At the r2SCAN level, KLi2LuSb2 in C2/m (remark: doubtful) shows an electron effective mass m* of 0.58 m_0.
At the SevenNet-0 (machine-learned potential) level, TiVFeCo in F-43m shows a polycrystalline longitudinal sound velocity of 5.510 km/s, a S-wave velocity of the polycrystalline material of 2.055 km/s and an elastic Debye temperature θD of 297.5 K.